SevenNet-l3i5 (machine-learned potential) gives Mg3Pd6Ag2Au (C2/m) a lowest q = 0 optical phonon frequency ν_opt (minus sign if imaginary) of 57.94 cm⁻¹.
PBEsol gives Fe7Ga (I4/mmm) (+3% biaxial strain in the (110) plane, other dimensions held) a lowest q = 0 optical phonon frequency ν_opt (minus sign if imaginary) of 141.7 cm⁻¹.
HSE06 predicts that Cd5Se4Te (R3m) has a lowest q = 0 optical phonon frequency ν_opt (minus sign if imaginary) of 23.67 cm⁻¹.
LDA predicts that HfSn2O6 (P-31m) has a lowest q = 0 optical phonon frequency ν_opt (minus sign if imaginary) of 96.44 cm⁻¹, an average high-frequency dielectric constant of 4.458, a long-wavelength index of refraction (isotropic average) of 2.111 and a Δn (ne − no) of -0.061.
PBEsol gives LiAgAl2S4 (I-4) a lowest q = 0 optical phonon frequency ν_opt (minus sign if imaginary) of 64.91 cm⁻¹, an average high-frequency dielectric constant of 5.246, a long-wavelength index of refraction (isotropic average) of 2.291 and a Δn (ne − no) of -0.028.
r2SCAN gives Hg5ZnS5Te (Cm) a lowest q = 0 optical phonon frequency ν_opt (minus sign if imaginary) of -67.52 cm⁻¹.
MACE-MPA-0 (machine-learned potential) predicts that BaCa4Te5 (C2/m) has a lowest q = 0 optical phonon frequency ν_opt (minus sign if imaginary) of 52.35 cm⁻¹.
optPBE-vdW predicts that NiCu2 (I4/mmm) (-1.6% uniaxial strain along [110]) has a lowest q = 0 optical phonon frequency ν_opt (minus sign if imaginary) of 144.2 cm⁻¹.
r2SCAN gives ordered AgSn0.5Ge0.5Br3 (R3) a lowest q = 0 optical phonon frequency ν_opt (minus sign if imaginary) of 25.86 cm⁻¹ and a long-wavelength index of refraction (isotropic average) of 2.076.
r2SCAN gives In8N5P3 (P3m1) a lowest q = 0 optical phonon frequency ν_opt (minus sign if imaginary) of 29.71 cm⁻¹.
PET-MAD-S 1.6 (machine-learned potential) gives AgZn2InS4 (I-42m) a lowest q = 0 optical phonon frequency ν_opt (minus sign if imaginary) of 52.83 cm⁻¹, an orientation-averaged phonon thermal conductivity at 300 K of 2.590 W/m·K, a lattice thermal conductivity κ⊥ (normal to c) at 300 K of 2.653 W/m·K, a c-axis lattice thermal conductivity at 300 K of 2.463 W/m·K and a κl,avg (300 K, no isotope scattering) of 2.619 W/m·K.
r2SCAN gives KRb2InCl6 (R-3) a lowest q = 0 optical phonon frequency ν_opt (minus sign if imaginary) of 35.18 cm⁻¹, an average high-frequency dielectric constant of 2.504, a long-wavelength index of refraction (isotropic average) of 1.582 and a Δn (ne − no) of 0.006.
HISS gives LaNiSi2 (R-3m) a lowest q = 0 optical phonon frequency ν_opt (minus sign if imaginary) of 142.1 cm⁻¹.
HSE12 predicts that CaCu2Zn2 (I4/mmm) has a lowest q = 0 optical phonon frequency ν_opt (minus sign if imaginary) of 91.03 cm⁻¹.
PBEsol gives RbK2TlBr4 (P2/m) (on the lattice of RbK2TlCl4) a lowest q = 0 optical phonon frequency ν_opt (minus sign if imaginary) of 18.84 cm⁻¹, an average high-frequency dielectric constant of 3.358 and a long-wavelength index of refraction (isotropic average) of 1.832.
PBEsol gives Ti4N (Cmmm) a lowest q = 0 optical phonon frequency ν_opt (minus sign if imaginary) of 65.42 cm⁻¹.
LDA+SOC gives Fr2KH3 (I4/mmm) a lowest q = 0 optical phonon frequency ν_opt (minus sign if imaginary) of 28.73 cm⁻¹.
MACE-MPA-0 (machine-learned potential) predicts that Mg2ZnSSe2 (Imm2) has a lowest q = 0 optical phonon frequency ν_opt (minus sign if imaginary) of 71.79 cm⁻¹.
rVV10 gives 1T-TiTe2 (P-3m1) (+4.5% shear strain between [1-100] and [11-20]) a lowest q = 0 optical phonon frequency ν_opt (minus sign if imaginary) of 93.91 cm⁻¹.
PBEsol predicts that Zr4AuIn3 (P4/mmm) has a lowest q = 0 optical phonon frequency ν_opt (minus sign if imaginary) of 54.27 cm⁻¹, a basal-plane ρe-ph at 300 K of 18.03 μΩ-cm, a phonon resistivity ρph parallel to c at T = 300 K of 65.64 μΩ-cm and an electron mean free path (EMFP) at 300 K of 7.283 nm.
r2SCAN gives ScInS3 (R3c) a lowest q = 0 optical phonon frequency ν_opt (minus sign if imaginary) of 79.85 cm⁻¹, an average high-frequency dielectric constant of 7.672, a long-wavelength index of refraction (isotropic average) of 2.770 and a Δn (ne − no) of -0.020.
PET-OMAD-S (machine-learned potential) gives ordered In0.5Ga0.5N (P3m1) (-1% uniaxial strain along [0001]) a lowest q = 0 optical phonon frequency ν_opt (minus sign if imaginary) of 101.5 cm⁻¹.
PET-OMat-S (machine-learned potential) predicts that CoPt2NiAl4 (Cmmm) has a lowest q = 0 optical phonon frequency ν_opt (minus sign if imaginary) of 52.10 cm⁻¹.
PBEsol predicts that Cu2PbGeCl6 (R-3) has a lowest q = 0 optical phonon frequency ν_opt (minus sign if imaginary) of 17.79 cm⁻¹, an average high-frequency dielectric constant of 5.361 and a long-wavelength index of refraction (isotropic average) of 2.315.